[PET-OMat-S (machine-learned potential)] ordered In0.4Al0.6P0.8Sb0.2 in R3m, +2% biaxial strain in the (11-20) plane: elastic strain energy = 7.809 meV per atom, average in-plane stress (σ_xx + σ_yy)/2 (tensile > 0) = 2.484 GPa
[PBEsol+D3(BJ)] Ag2Ba2SeTeF2 in P4mm, -1.5% biaxial strain in the (100) plane: elastic strain energy = 3.537 meV per atom, average in-plane stress (σ_xx + σ_yy)/2 (tensile > 0) = -1.618 GPa
[r²SCAN] BaTeSe2 in P4mm, +2% biaxial strain in the (001) plane: elastic strain energy = 10.71 meV per atom, average in-plane stress (σ_xx + σ_yy)/2 (tensile > 0) = 2.586 GPa
[TM] zinc-blende GaN in F-43m, +2.25% uniaxial strain along [111]: elastic strain energy = 6.342 meV per atom, applied uniaxial stress (σ > 0 for tension) = 7.502 GPa
[r²SCAN] ordered In0.6Ga0.4As0.2Sb0.8 in R3m, -0.75% uniaxial strain along [0001]: elastic strain energy = 0.481 meV per atom, applied uniaxial stress (σ > 0 for tension) = -0.658 GPa
[GGA-PBEsol] FeSi-type RuSi in P213, +2.25% biaxial strain in the (001) plane, other dimensions held: elastic strain energy = 18.99 meV per atom, average in-plane stress (σ_xx + σ_yy)/2 (tensile > 0) = 9.932 GPa
[PET-OMAD-S+D3(BJ) (machine-learned potential)] MoY6O12 in R-3, +4.5% shear strain between [11-20] and [1-100]: elastic strain energy = 5.406 meV per atom, shear stress = 2.913 GPa
[r²SCAN+rVV10] AuAg2RbS2 in C2/m, -0.8% biaxial strain in the (010) plane: elastic strain energy = 0.340 meV per atom, average in-plane stress (σ_xx + σ_yy)/2 (tensile > 0) = -0.259 GPa
[vdW-DF3-opt1] NaCaLaF6 in P3, -3% biaxial strain in the (0001) plane, other dimensions held: elastic strain energy = 14.11 meV per atom, average in-plane stress (σ_xx + σ_yy)/2 (tensile > 0) = -6.064 GPa
[PET-OMAD-S (machine-learned potential)] AlTa3C2 in P63/mmc, +1% uniaxial strain along [0001]: elastic strain energy = 1.019 meV per atom, applied uniaxial stress (σ > 0 for tension) = 2.587 GPa
[GGA-PBEsol] alpha-TeO2, -1.2% uniaxial strain along [100]: elastic strain energy = 0.173 meV per atom, applied uniaxial stress (σ > 0 for tension) = -0.310 GPa
[r²SCAN] InNaK2I4 in P2/m, +0.75% uniaxial strain along [010]: elastic strain energy = 0.094 meV per atom, applied uniaxial stress (σ > 0 for tension) = 0.095 GPa
[PET-OMat-S (machine-learned potential)] Hf3N4 in C2/m, -2.25% biaxial strain in the (001) plane: elastic strain energy = 17.00 meV per atom, average in-plane stress (σ_xx + σ_yy)/2 (tensile > 0) = -9.412 GPa
[PET-OMat-S (machine-learned potential)] BiCa2ScO6 in R3, +2.25% shear strain between [0001] and [11-20]: elastic strain energy = 1.405 meV per atom, shear stress = 1.458 GPa
[r²SCAN] LuLa3O6 in P3m1, +1.2% uniaxial strain along [0001]: elastic strain energy = 0.696 meV per atom, applied uniaxial stress (σ > 0 for tension) = 1.210 GPa
[LDA] InNaCs2I4 in P2/m, +1% biaxial strain in the (001) plane: elastic strain energy = 0.386 meV per atom, average in-plane stress (σ_xx + σ_yy)/2 (tensile > 0) = 0.142 GPa
[GGA-PBEsol] ordered Si0.5Ge0.5 in R-3m, +1.5% biaxial strain in the (0001) plane, other dimensions held: elastic strain energy = 6.017 meV per atom, average in-plane stress (σ_xx + σ_yy)/2 (tensile > 0) = 2.918 GPa
[AM05] ZnAuCsSe2 in Cmme, +3.38% shear strain between [001] and [100]: elastic strain energy = 1.347 meV per atom, shear stress = 0.439 GPa
[PET-OMat-S+D3(BJ) (machine-learned potential)] c-BN, -1.5% uniaxial strain along [111], other dimensions held: elastic strain energy = 4.329 meV per atom, applied uniaxial stress (σ > 0 for tension) = -15.48 GPa
[r²SCAN+D3(BJ)-ATM] CdB2O4 in Cccm, +0.8% uniaxial strain along [100]: elastic strain energy = 0.874 meV per atom, applied uniaxial stress (σ > 0 for tension) = 3.766 GPa
[r²SCAN+rVV10] AuKC2 in P42/mmc, +2.4% biaxial strain in the (001) plane: elastic strain energy = 18.84 meV per atom, average in-plane stress (σ_xx + σ_yy)/2 (tensile > 0) = 5.075 GPa
[r²SCAN] ordered Mg0.25Zn0.25Cd0.5Te in Cm, +3% biaxial strain in the (010) plane: elastic strain energy = 13.33 meV per atom, average in-plane stress (σ_xx + σ_yy)/2 (tensile > 0) = 2.119 GPa
[PBEsol+D3(BJ)] SiS in Cmc21, +3% biaxial strain in the (010) plane, other dimensions held: elastic strain energy = 14.28 meV per atom, average in-plane stress (σ_xx + σ_yy)/2 (tensile > 0) = 3.737 GPa
[r²SCAN] triclinic V2Mg2O7, -3% biaxial strain in the (010) plane: elastic strain energy = 12.38 meV per atom, average in-plane stress (σ_xx + σ_yy)/2 (tensile > 0) = -5.519 GPa
[WC] In2RbKAs2O in Cm, +0.75% shear strain between [010] and [100]: elastic strain energy = 0.090 meV per atom, shear stress = 0.143 GPa
[SevenNet-0 (machine-learned potential)] GeO2 in Pna21, +0.5% uniaxial strain along [100]: elastic strain energy = 0.054 meV per atom, applied uniaxial stress (σ > 0 for tension) = 0.216 GPa
[r²SCAN] ordered MgSe0.25Te0.75 in I-42m, -1.6% biaxial strain in the (001) plane: elastic strain energy = 2.125 meV per atom, average in-plane stress (σ_xx + σ_yy)/2 (tensile > 0) = -0.682 GPa
[r²SCAN] ordered AgGaSe0.5S0.5Te in C2, +1% biaxial strain in the (001) plane, other dimensions held: elastic strain energy = 1.854 meV per atom, average in-plane stress (σ_xx + σ_yy)/2 (tensile > 0) = 1.095 GPa
[LDA] Hg3Cd3Se5Te in P3m1, -0.5% biaxial strain in the (10-10) plane: elastic strain energy = 0.258 meV per atom, average in-plane stress (σ_xx + σ_yy)/2 (tensile > 0) = -0.311 GPa
[PET-OMat-S (machine-learned potential)] ordered AlP0.25As0.5Sb0.25 in P-42m, +2.4% uniaxial strain along [110], other dimensions held: elastic strain energy = 4.995 meV per atom, applied uniaxial stress (σ > 0 for tension) = 2.704 GPa
[rev-vdW-DF2] InCsBr2 in R-3m, +2.25% biaxial strain in the (0001) plane: elastic strain energy = 1.596 meV per atom, average in-plane stress (σ_xx + σ_yy)/2 (tensile > 0) = 0.258 GPa
[LDA] SnHf2S3Se3 in P3m1, +1.5% biaxial strain in the (0001) plane: elastic strain energy = 4.060 meV per atom, average in-plane stress (σ_xx + σ_yy)/2 (tensile > 0) = 2.099 GPa